First-principles data

Within DFT-r2SCAN, monoclinic TiAu4Zn [C2/m] is found to have a mean imaginary part of the interband dielectric function from 800 to 2500 nm of 25.